{"formula": "PtPd3Se8", "sg": "C2/m", "case": "neutral Se-on-Pd antisite (site 2 of 2), 36-atom cell", "xc": "LDA", "density of electronic states g(E) within roughly 0.4 eV on either side of the Fermi level [states/eV per atom]": 0.370}
{"formula": "Pt2Ge", "sg": "P31m", "xc": "HSE06", "remark": "doubtful", "density of electronic states g(E) within roughly 0.4 eV on either side of the Fermi level [states/eV per atom]": 0.155}
{"formula": "Nb8As3P5", "sg": "Pmm2", "case": "Ta on the Nb site (TaNb) (site 8 of 8), 12.5% Ta substitution", "xc": "r2SCAN", "density of electronic states g(E) within roughly 0.4 eV on either side of the Fermi level [states/eV per atom]": 0.238}
{"formula": "La6BiSb3Te2", "sg": "P-1", "xc": "MS-B86bl", "density of electronic states g(E) within roughly 0.4 eV on either side of the Fermi level [states/eV per atom]": 0.376}
{"formula": "CaMg2Cu4", "sg": "I4/mmm", "case": "neutral Ca vacancy, 28-atom cell", "xc": "rVV10", "density of electronic states g(E) within roughly 0.4 eV on either side of the Fermi level [states/eV per atom]": 0.362}
{"formula": "HfNbN2", "sg": "P-6m2", "case": "neutral C interstitial, 48-atom cell", "xc": "HSE12s", "density of electronic states g(E) within roughly 0.4 eV on either side of the Fermi level [states/eV per atom]": 0.232}
{"formula": "Co2HfSi2", "sg": "I4/mmm", "case": "Ir on the Hf site (IrHf), on 1 of 5 sublattice sites", "xc": "rMS-RPBEl", "density of electronic states g(E) within roughly 0.4 eV on either side of the Fermi level [states/eV per atom]": 0.501}
{"formula": "Mo8C3P", "sg": "P422", "xc": "r²SCAN+rVV10", "density of electronic states g(E) within roughly 0.4 eV on either side of the Fermi level [states/eV per atom]": 0.640}
{"formula": "Zr3RhGa5", "sg": "P31m", "case": "neutral Ga vacancy (VGa) (9-fold site), cell size N_atoms = 27", "xc": "PBEsol", "density of electronic states g(E) within roughly 0.4 eV on either side of the Fermi level [states/eV per atom]": 0.406}
{"formula": "W2FeB2", "sg": "P4/mbm", "case": "Cu substituting for Fe, 1 in 6", "xc": "PBEsol", "density of electronic states g(E) within roughly 0.4 eV on either side of the Fermi level [states/eV per atom]": 0.518, "spin polarization near the Fermi level [%]": -27.94, "cell spin magnetic moment [μ_B]": 7.803, "largest atomic spin magnetic moment [μ_B]": 1.548}
{"formula": "ZrTiW2Si8", "sg": "C222", "case": "neutral Si vacancy (VSi) (next to 5 Si, 2 Ti, 2 W and 1 Zr), cell size N_atoms = 24", "xc": "MS2", "density of electronic states g(E) within roughly 0.4 eV on either side of the Fermi level [states/eV per atom]": 0.314}
{"formula": "ZrFe10Si2", "sg": "C2/m", "case": "Ga on the Si site (GaSi), on 1 of 4 sublattice sites", "xc": "SOGGA", "density of electronic states g(E) within roughly 0.4 eV on either side of the Fermi level [states/eV per atom]": 0.927, "spin polarization near the Fermi level [%]": -12.84, "cell spin magnetic moment [μ_B]": 37.38, "largest atomic spin magnetic moment [μ_B]": 2.212}
{"formula": "Zr3Ni4Si4", "sg": "Immm", "case": "Hf on the Zr site (HfZr) (12-fold site), on 1 of 9 sublattice sites", "xc": "r2SCAN", "density of electronic states g(E) within roughly 0.4 eV on either side of the Fermi level [states/eV per atom]": 0.373}
{"formula": "Ta4AlC3", "sg": "P6_3/mmc", "case": "La on the Ta site (LaTa) (6-fold site), 4.17% La substitution", "xc": "PBEsol", "density of electronic states g(E) within roughly 0.4 eV on either side of the Fermi level [states/eV per atom]": 0.260}
{"formula": "MnCoPt2Pd2Ni10", "sg": "I4/mmm", "xc": "PBEsol", "density of electronic states g(E) within roughly 0.4 eV on either side of the Fermi level [states/eV per atom]": 1.353, "spin polarization near the Fermi level [%]": -37.77, "largest atomic spin magnetic moment [μ_B]": 3.206, "formation energy referenced to the P4/mmm phases of CoPtPdNi5 and MnPtPdNi5 [meV/atom]": -3.028}
{"formula": "Sr4PSe2", "sg": "P2_1/m", "case": "Sb on the P site (SbP), on 1 of 4 sublattice sites", "xc": "PBEsol", "density of electronic states g(E) within roughly 0.4 eV on either side of the Fermi level [states/eV per atom]": 0.475}
{"formula": "Pt5TlP", "sg": "P4/mmm", "case": "neutral Tl antisite on the Pt site (TlPt) (11-fold site), cell size N_atoms = 28", "xc": "HISS", "density of electronic states g(E) within roughly 0.4 eV on either side of the Fermi level [states/eV per atom]": 0.244}
{"formula": "Sc4Ru2PdGa", "sg": "R-3m", "case": "Cu substituting for Ru, 1 in 8", "xc": "HSE06", "density of electronic states g(E) within roughly 0.4 eV on either side of the Fermi level [states/eV per atom]": 0.384}
{"formula": "Cu3Au-type MnPt3", "case": "Si on the Pt site (SiPt), on 1 of 24 sublattice sites", "xc": "rMS-RPBEl", "remark": "doubtful", "density of electronic states g(E) within roughly 0.4 eV on either side of the Fermi level [states/eV per atom]": 0.594}
{"formula": "Ba2MgGa7", "sg": "P-4m2", "case": "Ag on the Mg site (AgMg), on 1 of 4 sublattice sites", "xc": "r²SCAN+D3(BJ)", "density of electronic states g(E) within roughly 0.4 eV on either side of the Fermi level [states/eV per atom]": 0.284}
{"formula": "AgInSe2", "sg": "R-3m", "case": "Sc on the Ag site (ScAg), 25% Sc substitution", "xc": "PBEsol", "density of electronic states g(E) within roughly 0.4 eV on either side of the Fermi level [states/eV per atom]": 0.267}
{"formula": "Ni2CuAgSn2", "sg": "Amm2", "xc": "LDA", "density of electronic states g(E) within roughly 0.4 eV on either side of the Fermi level [states/eV per atom]": 0.526}
{"formula": "WP4", "sg": "C2/c", "case": "As on the P site (AsP) (next to 2 P and 2 W), on 1 of 24 sublattice sites", "xc": "mBEEF", "density of electronic states g(E) within roughly 0.4 eV on either side of the Fermi level [states/eV per atom]": 0.121}
{"formula": "TiMoTaC3", "sg": "C2/m", "xc": "PBEsol", "density of electronic states g(E) within roughly 0.4 eV on either side of the Fermi level [states/eV per atom]": 0.385}
{"formula": "1T-NbS2", "xc": "rVV10", "density of electronic states g(E) within roughly 0.4 eV on either side of the Fermi level [states/eV per atom]": 0.554}
{"formula": "TiIrSi", "sg": "Pnma", "case": "Sc on the Ti site (ScTi), on 1 of 8 sublattice sites", "xc": "HSE06", "remark": "doubtful: the cells may differ in a second way, such as a distortion that only some of them made, so their differences needn't come from the stated change", "density of electronic states g(E) within roughly 0.4 eV on either side of the Fermi level [states/eV per atom]": 0.339}
{"formula": "Ba2ScSnO6", "sg": "Fm-3m", "case": "neutral Ba vacancy, 30-atom cell", "xc": "r2SCAN", "density of electronic states g(E) within roughly 0.4 eV on either side of the Fermi level [states/eV per atom]": 0.853}
{"formula": "Ta2MoS5Se", "case": "neutral Ta vacancy in a sheet, 36-atom cell", "xc": "GAM", "density of electronic states g(E) within roughly 0.4 eV on either side of the Fermi level [states/eV per atom]": 0.532, "spin polarization near the Fermi level [%]": -8.05, "cell spin magnetic moment [μ_B]": 2.34, "largest atomic spin magnetic moment [μ_B]": 0.323}
{"formula": "BaLa3Ag4", "sg": "P4/mmm", "case": "neutral Ag vacancy (VAg), cell size N_atoms = 32", "xc": "r2SCAN", "density of electronic states g(E) within roughly 0.4 eV on either side of the Fermi level [states/eV per atom]": 0.937}
{"formula": "SrIrZnSn", "sg": "R3m", "xc": "HSE06", "density of electronic states g(E) within roughly 0.4 eV on either side of the Fermi level [states/eV per atom]": 0.337}
{"formula": "ScPd5S", "sg": "P4/mmm", "case": "neutral S interstitial (S_i), cell size N_atoms = 28", "xc": "OFR2", "density of electronic states g(E) within roughly 0.4 eV on either side of the Fermi level [states/eV per atom]": 0.436}
{"formula": "MAX-phase Mo2GaC", "case": "Ag on the Mo site (AgMo), 6.25% Ag substitution", "xc": "r2SCAN", "density of electronic states g(E) within roughly 0.4 eV on either side of the Fermi level [states/eV per atom]": 0.519}